Within r2SCAN, CaAuP (11$\bar{2}$4) (#194) is found to have a surface energy of 0.8 J/m2. Ti$_{2}$CrRh (210) (#123) was studied in r2SCAN, where its surface energy equals 2.5 J/m2. MnP-type nickel monosilicide (012) (#62) (without spin polarization) was studied in r2SCAN, where its surface energy equals 1.8 J/m2. The (116) surface of ZnSiSb2 (I-42d) was studied in r2SCAN+rVV10, where its surface energy equals 0.8 J/m2. The (53-2) surface of Y2(SeO3)2(SeO4) (C2/c) was studied in r2SCAN (remark: perhaps lowered by a distortion), where its surface energy equals 0.4 J/m2. Within r2SCAN, Na$_{3}$BiO$_{4}$ (010) (#13) is found to have a surface energy of 0.7 J/m2. The (001) surface of Ag2ZnSiTe4 (I-4) was studied in r2SCAN+rVV10 (remark: may be polar), where its surface energy equals 0.5 J/m2. Within r2SCAN, CrB-type scandium monosilicide (101) is found to have a surface energy of 1.3 J/m2. Within r2SCAN, V$_{8}$Co (301) (#139) is found to have a surface energy of 2.6 J/m2. Li$_{3}$Ni$_{4}$SbO$_{8}$ (110) (#12) was studied in r2SCAN, where its surface energy equals 1.7 J/m2. Within r2SCAN, TiMnFe$_{4}$ (100) (#216) is found to have a surface energy of 2.4 J/m2. Within r2SCAN, cubic lithium bismuthide (331) is found to have a surface energy of 0.5 J/m2.